First-principles data

hybrid DFT (HSE06) gives AuMn<sub>3</sub>V<sub>2</sub> (space group P6<sub>3</sub>/mmc) a theoretical VBM–CBM gap of 0.00 eV.

DFT (r2SCAN) gives GaFe<sub>2</sub>Mn (space group P4/mmm) (remark: doubtful) a V/N of 12.6 Å^3/atom.

DFT (r2SCAN) predicts that U3ReO12 (space group Im-3m) (+2.25% biaxial strain in the (110) plane, other dimensions held) (remark: doubtful: the cells may be in different spin or electronic states, so their differences needn't come from the stated change) has a density of states N(E) averaged over approximately E<sub>F</sub> ± 0.4 eV of 0.227 states/eV per atom, a spin polarisation near the Fermi level of 76.93 %, a maximum local spin moment of 0.456 μ_B and a strain energy of 14.02 meV/atom.

DFT (PBEsol) predicts that AlAu<sub>6</sub> (space group R-3) (at 15 GPa) has a V/N of 15.8 Å^3/atom.

hybrid DFT (HSE06) predicts that InScLi<sub>2</sub>S<sub>4</sub> (space group P222<sub>1</sub>) has a theoretical lowest direct band-gap energy E<sub>dir</sub> of 3.838 eV.

optB88-vdW predicts that Mo<sub>5</sub>WTa<sub>2</sub> (space group I4/mmm) has a density of states N(E) averaged over approximately E<sub>F</sub> ± 0.2 eV of 0.518 states/eV per atom.

DFT (PBEsol) gives LaCr2AlO6 (space group R3) (remark: not the ground state) a bulk elastic modulus of 194 GPa.

DFT (r2SCAN) gives ScHfP (space group P4/nmm) a heat of formation of -1.05 eV/atom.

In the lab, TiO2 (anatase, I41/amd) shows an electron mass of 1 m_e (approximate). DFT (r2SCAN) predicts that brookite TiO2 (space group Pbca) has an average electron effective mass of 1.37 m0.

PET-MAD-S 1.6 (machine-learned potential) gives Pt<sub>2</sub>SbN<sub>3</sub> (space group P2<sub>1</sub>) (remark: doubtful: it relaxed to a cell whose proportions differ from the given one's by over 8%) a lowest Γ-point phonon frequency excluding acoustic modes (imaginary reported as negative) of 46.17 1/cm.

hybrid DFT (HSE06) predicts that TiHfAsP (space group P6<sub>3</sub>mc) has a C<sub>33</sub> of 258.7 GPa, a C<sub>44</sub> of 138.3 GPa, a ν<sub>H</sub> of 0.241, a polycrystalline longitudinal sound velocity of 5.760 km s⁻¹, a transverse sound velocity v<sub>t</sub> of the polycrystalline aggregate of 3.366 km s⁻¹ and a Debye temperature from elastic constants of 429.8 K.

OFR2 gives Zn<sub>7</sub>Ta (space group Fm-3m) (+3% [111] uniaxial strain, lateral dimensions fixed) (remark: doubtful) a strain energy of 5.295 meV/atom.

HSE03 predicts that TaMoCr2C2 (space group Pm) has a density of states N(E) averaged over approximately E<sub>F</sub> ± 0.2 eV of 0.574 states/eV per atom.

HISS predicts that PtNiNb (space group Pma2) has a density of states N(E) averaged over approximately E<sub>F</sub> ± 0.4 eV of 0.530 states/eV per atom, a spin polarisation near the Fermi level of 8.67 % and a maximum local spin moment of 0.941 μ_B.

DFT (r2SCAN) gives Au<sub>3</sub>Cu<sub>2</sub>Sb (space group Cmmm) a heat of formation of 0.09 eV/atom.

hybrid DFT (HSE06) predicts that 3R-GaAgO<sub>2</sub> (+0.8% axial strain in the [0001] direction) has an average electron effective mass of 0.35 m0.

rev-vdW-DF2 gives FeGeO<sub>2</sub> (space group P4/nmm) (at the lattice parameters of SnGeO<sub>2</sub>) a theoretical VBM–CBM gap of 0.00 eV.

DFT (r2SCAN) gives Ni<sub>2</sub>Co<sub>3</sub>Mo<sub>3</sub> (space group Pmm2) (remark: doubtful) a lowest Γ-point phonon frequency excluding acoustic modes (imaginary reported as negative) of 114.6 1/cm.

DFT (PBEsol) gives Cu<sub>3</sub>Pt<sub>2</sub>Ni (space group Pmmm) a net magnetic moment μ of 0.16 Bohr magnetons per atom.

WC predicts that Nb<sub>2</sub>Ni<sub>2</sub>Si<sub>3</sub>Ge (space group P4mm) has a density of states N(E) averaged over approximately E<sub>F</sub> ± 0.2 eV of 0.648 states/eV per atom.

DFT (PBEsol) gives NbTa<sub>3</sub>O<sub>6</sub> (space group P-1) (-2.4% axial strain in the [100] direction) a V/N of 13.3 Å^3/atom.

PET-OMAD-S (machine-learned potential) predicts that Sb<sub>4</sub>AlN<sub>3</sub>As<sub>2</sub> (space group Cm) (remark: without LO-TO splitting) has a highest phonon wavenumber at q = 0 (without LO–TO splitting) of 752 1/cm.

AM05 gives Ru<sub>4</sub>YSi<sub>6</sub> (space group I-42m) (-1.5% axial strain in the [110] direction) a density of states N(E) averaged over approximately E<sub>F</sub> ± 0.4 eV of 0.366 states/eV per atom.

HSEsol gives Cs2RbIrO6 (space group Fm-3m) a theoretical lowest direct band-gap energy E<sub>dir</sub> of 1.402 eV.